Simulation summary

r2SCAN meta-GGA gives an In atom (bonded to 6 O; 2.56 Å from the defect) at interstitial H (charge -1; as a hydroxyl; nearest metals Zn at 2.4 Å, Zn at 2.5 Å, In at 2.6 Å, Zn at 3.0 Å and Ga at 3.4 Å) in InGaZnO4 in the amorphous state (remark: such values missed their lab check, which had only other elements; a learned potential made the glass; metals trap two of the electrons, and in HSE06 such forms are almost never as stable as charge +1) a quadrupole coupling C_Q of ¹¹⁵In of -201 MHz and a field-gradient asymmetry η of 0.10.